Computed values

At the r2SCAN ΔSCF level, a Hf_Al center in 2H-aluminium nitride (charge +1, atom: Al with 4 N at 1.88 to 1.96 Å, 4.9 Å from the defect) (remark: such values missed their lab check, which had only other elements) shows a core-level Al 2p binding-energy shift (relative to the perfect crystal) of 0.57 eV, an initial-state part of the Al 2p shift (relative to the perfect crystal) of 0.60 eV and a final-state (screening) part of the Al 2p shift (relative to the perfect crystal) of -0.03 eV. According to PBEsol ΔSCF on r2SCAN geometries, the (Al_Hf–Al_Hf) defect complex in baddeleyite-type hafnium(IV) oxide (charge -2, atom: Al with 5 O at 1.85 to 2.02 Å, part of the defect) (remark: such values missed their lab check, which had only other elements) has a core-level Al 2p binding-energy shift (relative to Al on Hf's site at charge -1) of -0.24 eV. According to HSE06 ΔSCF on r2SCAN geometries, La on Al's site next to a vacancy of O in alpha-Al2O3 [R-3c] (charge 0, atom: Al with 5 O at 1.83 to 2.03 Å, 1.9 Å from the defect) (remark: such values missed their lab check, which had only other elements) has a core-level Al 2p binding-energy shift (relative to the perfect crystal) of -0.95 eV. At the PBEsol ΔSCF on HSE06 geometries level, an Al atom (bonded to 4 O at 1.79 to 2.08 Å and 1 H at 1.79 Å; bonded to the added H; 0.3 Å into the amorphous InGaZn4O7 from the interface) at an O vacancy with added 2 H (charge +2; 1.2 Å into the amorphous Al2O3 from the interface) in a stack of non-crystalline Al2O3 layer over a non-crystalline InGaZn4O7 underlayer (remark: atoms' shifts narrowly missed their lab check; one small model of the interface; includes a wider rearrangement of the stack; the frozen core made Al's shifts 12% off in test molecules; includes this model's interface dipole) shows a core-level Al 2p binding-energy shift (relative to the mean line inside the amorphous Al2O3 without the defect) of 0.72 eV, an initial-state part of the Al 2p shift (relative to the mean line inside the amorphous Al2O3 without the defect) of 1.20 eV and a final-state (screening) part of the Al 2p shift (relative to the mean line inside the amorphous Al2O3 without the defect) of -0.48 eV. According to PBEsol ΔSCF on r2SCAN geometries, the (Al_Ga–Si_Ga) defect complex in monoclinic gallium sesquioxide (charge +1, on the Ga site with 6 O at 1.94 to 2.07 Å and the Ga site with 4 O at 1.84 to 1.87 Å, atom: Al with 6 O at 1.87 to 2.00 Å, part of the defect) (remark: such values missed their lab check, which had only other elements) has a core-level Al 2p binding-energy shift (relative to Al on Ga's site at charge 0) of 0.38 eV. According to PBEsol ΔSCF on HSE06 geometries, an Al atom (bonded to 4 N at 1.89 to 1.91 Å; 3.4 Å from the defect's centre; 4.2 Å into the Al0.25Ga0.75N from the interface at the Ga face (0001) of GaN) at interstitial H (charge +1; 5.4 Å into the Al0.25Ga0.75N from the interface at the Ga face (0001) of GaN) in a stack of coherently strained Al0.25Ga0.75N on GaN(0001) (remark: atoms' shifts narrowly missed their lab check; one small model of the interface; the alloy is an ordered stand-in; the frozen core made Al's shifts 12% off in test molecules) has a core-level Al 2p binding-energy shift (relative to the mean line inside the Al0.25Ga0.75N without the defect) of 0.37 eV, an initial-state part of the Al 2p shift (relative to the mean line inside the Al0.25Ga0.75N without the defect) of 0.37 eV and a final-state (screening) part of the Al 2p shift (relative to the mean line inside the Al0.25Ga0.75N without the defect) of 0.00 eV. At the r2SCAN ΔSCF on HSE06 geometries level, an Al atom (bonded to 3 O at 1.79 to 1.84 Å and 1 Al at 2.62 Å; 1.5 Å from the defect's centre; 4.7 Å into the amorphous Al2O3 from the interface) at an O vacancy (charge 0; 5.2 Å into the amorphous Al2O3 from the interface) in a stack of non-crystalline ZrO2 layer over a non-crystalline Al2O3 underlayer (remark: atoms' shifts narrowly missed their lab check; one small model of the interface; the frozen core made Al's shifts 12% off in test molecules) shows a core-level Al 2p binding-energy shift (relative to the mean line inside the amorphous Al2O3 without the defect) of -1.30 eV. At the HSE06 ΔSCF level, an Al atom (bonded to 3 O at 1.81 to 1.85 Å and 1 C at 2.02 Å; 1.3 Å into the amorphous Al2O3 from the interface at the C face (000-1) of 4H-SiC) in a stack of heterostructure of Al2O3 on 4H-SiC with (0001) substrate orientation (remark: atoms' shifts narrowly missed their lab check; one small model of the interface; the frozen core made Al's shifts 12% off in test molecules) shows a core-level Al 2p binding-energy shift (relative to the mean line inside the amorphous Al2O3) of -0.23 eV. According to HSE06 ΔSCF, an Al atom (bonded to 6 O at 1.83 to 2.16 Å; 4.4 Å into the amorphous Al2O3 from the interface) in a stack of amorphous Al2O3 film on bixbyite-phase In2O3(001) (remark: atoms' shifts narrowly missed their lab check; one small model of the interface; the frozen core made Al's shifts 12% off in test molecules) has a core-level Al 2p binding-energy shift (relative to the mean line inside the amorphous Al2O3) of 0.35 eV. According to PBEsol ΔSCF on HSE06 geometries, an Al atom (bonded to 4 O at 1.75 to 1.85 Å; 3.6 Å from the defect's centre; 1.5 Å into the amorphous Al2O3 from the interface) at interstitial H (charge +1; 4.0 Å into the amorphous Al2O3 from the interface) in a stack of non-crystalline Al2O3 layer over a non-crystalline SiO2 underlayer (remark: atoms' shifts narrowly missed their lab check; one small model of the interface; the frozen core made Al's shifts 12% off in test molecules) has a core-level Al 2p binding-energy shift (relative to the mean line inside the amorphous Al2O3 without the defect) of 1.09 eV, an initial-state part of the Al 2p shift (relative to the mean line inside the amorphous Al2O3 without the defect) of 1.02 eV and a final-state (screening) part of the Al 2p shift (relative to the mean line inside the amorphous Al2O3 without the defect) of 0.07 eV. At the PBEsol ΔSCF on r2SCAN geometries level, the (Al_Si–Na_i) defect complex in diamond cubic elemental silicon [#227] (charge 0, atom: Al with 4 Si at 2.36 to 2.51 Å and 1 Na at 2.53 Å, part of the defect) (remark: such values missed their lab check, which had only other elements; one k-point can split like atoms by about 0.3 eV) shows a core-level Al 2p binding-energy shift (relative to Al on Si's site at charge -1) of 0.58 eV. According to PBEsol ΔSCF on r2SCAN geometries, an Al atom (bonded to 4 O at 1.74 to 1.79 Å; 3.6 Å into the amorphous Al2O3 from the electrode's outer plane) in a stack of amorphous Al2O3 layer between (001)-oriented TaN electrodes with an additional 4.8 oxygen atoms per square nanometre (remark: atoms' shifts narrowly missed their lab check; one small model of the interface; the stack has a lower, rebuilt form; the shift's zero is unsure by a few tenths of an eV; the frozen core made Al's shifts 12% off in test molecules) has a core-level Al 2p binding-energy shift (relative to the mean line 3 to 5.5 Å from the metal in the amorphous Al2O3) of -0.49 eV, an initial-state part of the Al 2p shift (relative to the mean line 3 to 5.5 Å from the metal in the amorphous Al2O3) of -0.47 eV and a final-state (screening) part of the Al 2p shift (relative to the mean line 3 to 5.5 Å from the metal in the amorphous Al2O3) of -0.02 eV. According to HSE06 ΔSCF, an Al atom (bonded to 4 O at 1.77 to 1.91 Å and 1 N at 1.99 Å; bonded to the added N; 5.1 Å into the amorphous Al2O3 from the interface) at an O vacancy with added N (charge -1; 5.3 Å into the amorphous Al2O3 from the interface) in a stack of non-crystalline Al2O3 layer over a non-crystalline In3GaZn2O8 underlayer (remark: atoms' shifts narrowly missed their lab check; one small model of the interface; the frozen core made Al's shifts 12% off in test molecules) has a core-level Al 2p binding-energy shift (relative to the mean line inside the amorphous Al2O3 without the defect) of -1.15 eV. According to HSE06 ΔSCF, an Al atom (bonded to 4 O at 1.77 to 1.96 Å and 1 F at 1.78 Å; bonded to the added F; 3.3 Å into the amorphous Al2O3 from the interface) at an O vacancy with added 2 F (charge 0; 5.6 Å into the amorphous Al2O3 from the interface) in a stack of non-crystalline Al2O3 layer over a non-crystalline InGaZnO4 underlayer (remark: atoms' shifts narrowly missed their lab check; one small model of the interface; the frozen core made Al's shifts 12% off in test molecules) has a core-level Al 2p binding-energy shift (relative to the same atom without the defect) of 0.50 eV. At the r2SCAN ΔSCF level, the (Al_Ge–P_Ge) defect complex in alpha-germanium (at the measured lattice, charge 0, atom: Al with 1 P at 2.41 Å and 3 Ge at 2.45 to 2.46 Å, part of the defect) (remark: such values missed their lab check, which had only other elements; one k-point can split like atoms by about 0.3 eV) shows a core-level Al 2p binding-energy shift (relative to Al on Ge's site at charge -1) of 0.67 eV, an initial-state part of the Al 2p shift (relative to Al on Ge's site at charge -1) of 0.62 eV and a final-state (screening) part of the Al 2p shift (relative to Al on Ge's site at charge -1) of 0.05 eV. According to PBEsol ΔSCF on HSE06 geometries, an Al atom (bonded to 5 O at 1.76 to 2.20 Å; 3.9 Å into the amorphous Al2O3 from the interface at the N face (000-1) of GaN) in a stack of GaN(0001)–Al2O3 interface structure (remark: atoms' shifts narrowly missed their lab check; one small model of the interface; the glass has partly ordered; the frozen core made Al's shifts 12% off in test molecules) has a core-level Al 2p binding-energy shift (relative to the mean line inside the amorphous Al2O3) of 0.26 eV, an initial-state part of the Al 2p shift (relative to the mean line inside the amorphous Al2O3) of 0.30 eV and a final-state (screening) part of the Al 2p shift (relative to the mean line inside the amorphous Al2O3) of -0.04 eV. According to PBEsol ΔSCF on HSE06 geometries, an Al atom (bonded to 5 O at 1.72 to 2.01 Å; 4.8 Å into the amorphous Al2SiO5 from the interface at the Ga face (0001) of GaN) in a stack of GaN(0001)–Al2SiO5 interface structure (remark: atoms' shifts narrowly missed their lab check; one small model of the interface; the frozen core made Al's shifts 12% off in test molecules) has a core-level Al 2p binding-energy shift (relative to the mean line inside the amorphous Al2SiO5) of 0.03 eV, an initial-state part of the Al 2p shift (relative to the mean line inside the amorphous Al2SiO5) of 0.06 eV and a final-state (screening) part of the Al 2p shift (relative to the mean line inside the amorphous Al2SiO5) of -0.03 eV. At the PBEsol ΔSCF on HSE06 geometries level, an Al atom (bonded to 5 O at 1.77 to 1.95 Å; 4.9 Å into the amorphous Al2O3 from the interface) in a stack of orthorhombic Hf0.5Zr0.5O2(100) slab supported on non-crystalline Al2O3 (remark: atoms' shifts narrowly missed their lab check; one small model of the interface; the alloy is an ordered stand-in; the frozen core made Al's shifts 12% off in test molecules) shows a core-level Al 2p binding-energy shift (relative to the mean line inside the amorphous Al2O3) of -0.07 eV, an initial-state part of the Al 2p shift (relative to the mean line inside the amorphous Al2O3) of -0.06 eV and a final-state (screening) part of the Al 2p shift (relative to the mean line inside the amorphous Al2O3) of -0.01 eV. According to r2SCAN ΔSCF on HSE06 geometries, an Al atom (bonded to 5 O at 1.84 to 2.05 Å; 1.8 Å into the amorphous Al2O3 from the interface) in a stack of Al2O3 on the Ga-terminated GaAs(001) surface (remark: atoms' shifts narrowly missed their lab check; one small model of the interface; the frozen core made Al's shifts 12% off in test molecules) has a core-level Al 2p binding-energy shift (relative to the mean line inside the amorphous Al2O3) of 0.54 eV. According to HSE06 ΔSCF on r2SCAN geometries, the (Al_C–O_C) defect complex in carbon [#227] (charge +1, atom: Al with 1 O at 1.75 Å and 3 C at 1.76 Å, part of the defect) (remark: such values missed their lab check, which had only other elements) has a core-level Al 2p binding-energy shift (relative to Al on C's site at charge -1) of 3.22 eV. According to PBEsol ΔSCF on r2SCAN geometries, the (v_La–v_O) defect complex in rhombohedral lanthanum aluminium oxide [#167] (charge -1, atom: Al with 6 O at 1.86 to 1.95 Å, 3.2 Å from the defect) (remark: such values missed their lab check, which had only other elements) has a core-level Al 2p binding-energy shift (relative to the perfect crystal) of -0.12 eV. According to r2SCAN ΔSCF, an Al atom (bonded to 4 O at 1.69 to 1.81 Å; 5.4 Å into the amorphous Al2O3 from the electrode's outer plane) in a stack of W(110)/a-Al2O3/W(110) MIM structure with 6.2 added oxygen atoms per nm² (remark: atoms' shifts narrowly missed their lab check; one small model of the interface; the stack has a lower, rebuilt form; the shift's zero is unsure by a few tenths of an eV; the frozen core made Al's shifts 12% off in test molecules) has a core-level Al 2p binding-energy shift (relative to the mean line 3 to 5.5 Å from the metal in the amorphous Al2O3) of -0.49 eV. At the r2SCAN ΔSCF level, an added Al atom (bonded to 4 O at 1.77 to 1.82 Å; 2.8 Å into the monoclinic HfO2(001) from the electrode's outer plane) at Al on Hf's site (2.8 Å into the monoclinic HfO2(001) from the electrode's outer plane) in a stack of monoclinic HfO2(001) sandwiched between Ti3AlC(001) electrodes (remark: atoms' shifts narrowly missed their lab check; one small model of the interface; the stack's own moments are left out; the frozen core made Al's shifts 12% off in test molecules) shows a core-level Al 2p binding-energy shift (relative to the mean line inside the electrode without the defect) of 3.23 eV. According to HSE06 ΔSCF on HSE06+D3(BJ) geometries, an Al atom (bonded to 5 O at 1.69 to 2.02 Å; 2.4 Å into the amorphous Al2O3 from the interface) in a stack of 1L WSe2 covered by amorphous Al2O3 (remark: atoms' shifts narrowly missed their lab check; one small model of the interface; the frozen core made Al's shifts 12% off in test molecules) has a core-level Al 2p binding-energy shift (relative to the mean line inside the amorphous Al2O3) of -0.68 eV. At the r2SCAN ΔSCF on HSE06 geometries level, an Al atom (bonded to 5 O at 1.76 to 2.00 Å; 5.4 Å into the amorphous Al2O3 from the interface) in a stack of Al2O3 on In0.5Ga0.5As(110) (remark: atoms' shifts narrowly missed their lab check; one small model of the interface; the alloy is an ordered stand-in; the frozen core made Al's shifts 12% off in test molecules) shows a core-level Al 2p binding-energy shift (relative to the mean line inside the amorphous Al2O3) of -0.19 eV. According to HSE06 ΔSCF, an Al atom (bonded to 4 O at 1.73 to 1.80 Å; 2.5 Å from the defect's centre; 4.2 Å into the amorphous Al2O3 from the interface at the N face (000-1) of Al0.25Ga0.75N) at an O vacancy (charge +2; 3.2 Å into the amorphous Al2O3 from the interface at the N face (000-1) of Al0.25Ga0.75N) in a stack of Al0.25Ga0.75N(0001)–Al2O3 interface structure (remark: atoms' shifts narrowly missed their lab check; one small model of the interface; the glass has partly ordered; includes a wider rearrangement of the stack; atoms move off their sites; the frozen core made Al's shifts 12% off in test molecules; includes this model's interface dipole) has a core-level Al 2p binding-energy shift (relative to the mean line inside the Al0.25Ga0.75N without the defect) of 2.04 eV. At the r2SCAN ΔSCF on HSE06 geometries level, an Al atom (bonded to 4 O at 1.71 to 1.72 Å; 2.2 Å from the defect's centre; 1.5 Å into the amorphous Al2O3 from the interface) at an O vacancy (charge +2; 1.9 Å into the amorphous Al2O3 from the interface) in a stack of non-crystalline HfO2 layer over a non-crystalline Al2O3 underlayer (remark: atoms' shifts narrowly missed their lab check; one small model of the interface; includes a wider rearrangement of the stack; the frozen core made Al's shifts 12% off in test molecules) shows a core-level Al 2p binding-energy shift (relative to the same atom without the defect) of 0.28 eV. According to HSE06 ΔSCF on r2SCAN geometries, Al on Si's site next to a vacancy of O in Si2N2O [Cmc21] (charge +1, atom: Al with 3 N at 1.75 to 1.76 Å, part of the defect) (remark: such values missed their lab check, which had only other elements) has a core-level Al 2p binding-energy shift (relative to Al on Si's site at charge -1) of 2.18 eV. According to r2SCAN ΔSCF, Al on Ga's site next to a vacancy of Ga in wurtzite GaN [P63mc] (charge -3, atom: Al with 4 N at 1.79 to 1.93 Å, part of the defect) (remark: such values missed their lab check, which had only other elements) has a core-level Al 2p binding-energy shift (relative to Al on Ga's site at charge 0) of -1.53 eV, an initial-state part of the Al 2p shift (relative to Al on Ga's site at charge 0) of -1.53 eV and a final-state (screening) part of the Al 2p shift (relative to Al on Ga's site at charge 0) of 0.00 eV. At the r2SCAN ΔSCF on HSE06 geometries level, an Al atom (bonded to 6 O at 1.74 to 2.10 Å; 5.6 Å into the amorphous Al2O3 from the interface) in a stack of Al2O3 on Ga-terminated GaSb(001) (remark: atoms' shifts narrowly missed their lab check; one small model of the interface; the frozen core made Al's shifts 12% off in test molecules) shows a core-level Al 2p binding-energy shift (relative to the mean line inside the amorphous Al2O3) of 0.32 eV. At the r2SCAN ΔSCF level, an Al atom (bonded to 4 O at 1.76 to 1.87 Å; bonded to the added O; 3.2 Å into the amorphous Al2O3 from the electrode's outer plane) at interstitial O (2.1 Å into the amorphous Al2O3 from the electrode's outer plane) in a stack of amorphous Al2O3 layer between (001)-oriented TiN electrodes with an additional 5.2 oxygen atoms per square nanometre (remark: atoms' shifts narrowly missed their lab check; one small model of the interface; the stack has a lower, rebuilt form; includes a wider rearrangement of the stack; atoms move off their sites; the shift's zero is unsure by a few tenths of an eV; the frozen core made Al's shifts 12% off in test molecules) shows a core-level Al 2p binding-energy shift (relative to the mean line 3 to 5.5 Å from the metal in the amorphous Al2O3 without the defect) of 0.24 eV. At the PBEsol ΔSCF on HSE06 geometries level, an Al atom (bonded to 5 O at 1.80 to 1.90 Å; 3.2 Å into the amorphous Al2O3 from the interface) in a stack of Al2O3-on-germanium system with (001) substrate orientation (remark: atoms' shifts narrowly missed their lab check; one small model of the interface; the frozen core made Al's shifts 12% off in test molecules) shows a core-level Al 2p binding-energy shift (relative to the mean line inside the amorphous Al2O3) of -0.19 eV, an initial-state part of the Al 2p shift (relative to the mean line inside the amorphous Al2O3) of -0.10 eV and a final-state (screening) part of the Al 2p shift (relative to the mean line inside the amorphous Al2O3) of -0.09 eV.